ωB97X-D3(BJ) predicts that gaseous HfCp2Cl2⁺ (doublet, cation of: dichlorobis(cyclopentadienyl)hafnium) has a highest Hirshfeld spin population on one cyclopentadienyl ligand of 0.59 and an integrated spin density on each Cl atom (Hirshfeld partitioning) of 0.04.
ωB97X-D3(BJ) predicts that gaseous HfCp2(OMe)2⁺ (doublet, cation of: bis(cyclopentadienyl)dimethoxohafnium) has a highest Hirshfeld spin population on one cyclopentadienyl ligand of 0.74 and a Hirshfeld spin on each OCH3 ligand of 0.03.